Task: estimate the RPBE result for ZrN (space group Fm-3m) (in uniaxial strain normal to (110), lateral lattice held) (remark: not checked against measurements; in r2SCAN an instability sets in before the peak).
Answer: theoretical strength σ_th without Poisson contraction (uniaxial strain, first Cauchy stress peak) 43.4 GPa and nominal tensile strain at the stress maximum 27 %